Calculated properties

Q: What does r2SCAN on HSE06 geometries give for a chromium interstitial defect in diamond-cubic germanium (Fd-3m, #227) (+1 charge state, total spin 5/2, roughly tetrahedral (Td) symmetry, at the experimental lattice)?
A: The summed spin population Σρ(Cr) is 4.08 electrons and the summed spin population Σρ(Ge) is 0.91 electrons.

Q: What does HSE06 hybrid DFT give for the chromium–indium complex (Crᵢ–In_{Si}) in diamond cubic elemental silicon (spin-5/2 defect with charge 0 in a roughly C_3v configuration)?
A: The summed spin population Σρ(Cr) is 4.02 electrons, the summed spin population Σρ(In) is 0.05 electrons and the summed spin population Σρ(Si) is 0.93 electrons.